Computed values

Sr2MnNbO6 (Fm-3m), started as I4/mmm by GGA-PBEsol -> density of states within about 0.2 eV of the Fermi level 0.207 states/eV per atom, spin polarisation near the Fermi level -92.42 %, largest spin moment on one atom 1.954 μB, energy relative to the Fm-3m structure 0.00 meV/atom
TaHf<sub>7</sub> (I4/mmm), constrained to the TaNb<sub>7</sub> lattice by r²SCAN -> density of states within about 0.2 eV of the Fermi level 1.312 states/eV per atom
Pd<sub>2</sub>Au<sub>3</sub>In<sub>3</sub> (P-62m) by MGGAC -> density of states within about 0.2 eV of the Fermi level 0.195 states/eV per atom
SrLaPt<sub>2</sub>P<sub>2</sub> (P-3m1) by HSE -> density of states within about 0.2 eV of the Fermi level 0.150 states/eV per atom
MgAuAs (P6<sub>3</sub>/mmc), constrained to the MgAuP lattice by HSE -> density of states within about 0.2 eV of the Fermi level 0.107 states/eV per atom
ZrCu3S4 (P-43m) by r²SCAN -> density of states within about 0.2 eV of the Fermi level 1.032 states/eV per atom
Ni<sub>2</sub>W<sub>2</sub>Si<sub>3</sub>Ge (P4mm), [100]–[001] shear strain: +4.5% by HSE -> density of states within about 0.2 eV of the Fermi level 0.553 states/eV per atom, energy relative to the unstrained cell 2.333 meV/atom, shear stress 0.846 GPa
β-Pt<sub>2</sub>Si, [1-100]–[11-20] shear strain: +3% by r²SCAN -> density of states within about 0.2 eV of the Fermi level 0.197 states/eV per atom, energy relative to the unstrained cell 0.340 meV/atom, shear stress 0.288 GPa
Ta<sub>2</sub>IrAl<sub>5</sub> (C2/m), +2.4% [010] uniaxial strain by HSE -> density of states within about 0.2 eV of the Fermi level 0.413 states/eV per atom, energy relative to the unstrained cell 6.598 meV/atom, uniaxial stress, positive in tension 5.335 GPa
Sc<sub>5</sub>SeO<sub>4</sub> (R-3m) by HSE -> density of states within about 0.2 eV of the Fermi level 0.392 states/eV per atom
Rh<sub>3</sub>Ni (P6<sub>3</sub>/mmc) by r²SCAN-L -> density of states within about 0.2 eV of the Fermi level 1.188 states/eV per atom, spin polarisation near the Fermi level -28.11 %, largest spin moment on one atom 0.919 μB
6R-TaSe2 (R3m), +1% biaxial strain in the (0001) plane by r²SCAN+D3(BJ) -> density of states within about 0.2 eV of the Fermi level 0.614 states/eV per atom, energy relative to the unstrained cell 2.739 meV/atom, mean in-plane stress, positive in tension 1.944 GPa
α-Ti (P63/mmc), -0.5% biaxial strain in the (11-20) plane by GGA-PBEsol -> density of states within about 0.2 eV of the Fermi level 1.133 states/eV per atom, mean Fermi velocity 2.546 10⁵ m/s, energy relative to the unstrained cell 0.694 meV/atom, mean in-plane stress, positive in tension -0.926 GPa
InNbS3 (P21/m), +0.5% biaxial strain in the (100) plane by r²SCAN+D3(BJ) -> density of states within about 0.2 eV of the Fermi level 0.201 states/eV per atom, energy relative to the unstrained cell 0.308 meV/atom, mean in-plane stress, positive in tension 0.596 GPa
Y<sub>2</sub>C electride, [11-20]–[0001] shear strain: +1.12% by vdW-DF-C09 -> density of states within about 0.2 eV of the Fermi level 0.926 states/eV per atom, mean Fermi velocity 2.255 10⁵ m/s, energy relative to the unstrained cell 0.112 meV/atom, shear stress 0.154 GPa
Pb5Sn3 (P4/mmm) by r²SCAN (remark: doubtful) -> density of states within about 0.2 eV of the Fermi level 0.397 states/eV per atom
Ir3Pd2 (I4/mmm) by r²SCAN -> density of states within about 0.2 eV of the Fermi level 1.342 states/eV per atom
BaBi<sub>2</sub> (C2/m) by DFT-LDA (remark: doubtful) -> density of states within about 0.2 eV of the Fermi level 0.418 states/eV per atom
Hf<sub>2</sub>InP (P6<sub>3</sub>/mmc), (0001) biaxial strain, ε = -0.75% by r²SCAN -> density of states within about 0.2 eV of the Fermi level 0.273 states/eV per atom, energy relative to the unstrained cell 1.238 meV/atom, mean in-plane stress, positive in tension -1.287 GPa
TiFeBC (P4/nmm) by GGA-PBEsol (remark: not the ground state) -> density of states within about 0.2 eV of the Fermi level 0.372 states/eV per atom, spin polarisation near the Fermi level -14.17 %, largest spin moment on one atom 1.430 μB, magnetocrystalline anisotropy (positive for an easy axis) 0.047 meV/atom, magnetocrystalline anisotropy per volume (positive for an easy axis) 0.785 MJ/m³, orbital moment of the most magnetic element 0.040 μB
V<sub>2</sub>CrRuN<sub>4</sub> (P3m1) by GGA-PBEsol -> density of states within about 0.2 eV of the Fermi level 0.601 states/eV per atom
α-WB, +4.5% [100] uniaxial strain by AM05 -> density of states within about 0.2 eV of the Fermi level 0.309 states/eV per atom, energy relative to the unstrained cell 24.96 meV/atom, uniaxial stress, positive in tension 17.05 GPa
Ti<sub>6</sub>Ge<sub>2</sub>Pt (P-62m), constrained to the Ti<sub>6</sub>Ge<sub>2</sub>Si lattice by DFT-LDA -> density of states within about 0.2 eV of the Fermi level 1.333 states/eV per atom
LaPtSnSi (Cmcm) by optB88-vdW -> density of states within about 0.2 eV of the Fermi level 0.335 states/eV per atom